compound; space group; case; theory; result
ordered Ga0.5Al0.5P; Cm, monoclinic; (010) in-plane biaxial strain of +2%; DFT-PBE; "d_max from Ga to its first coordination shell 2.433 Å; strain along the (010) plane normal -1.032 %"
Ag2PbAsI; P3m1; -0.75% biaxial strain in the (0001) plane; MACE-MPA-0 (machine-learned potential); frequency of the lowest Γ-point optical mode (negative values denote imaginary frequencies) 27.27 1/cm
WHfS3Te; P3m1; at 0.5 GPa; PBE+D3(BJ); density of electronic states g(E) within roughly 0.2 eV on either side of the Fermi level 0.388 states/eV per atom
Hf2Ge; I4/mcm, tetragonal; (100) in-plane biaxial strain of +3%; DFT-r2SCAN; "density of electronic states g(E) within roughly 0.2 eV on either side of the Fermi level 0.391 states/eV per atom; average in-plane stress (σxx + σyy)/2 (tensile > 0) 8.021 GPa"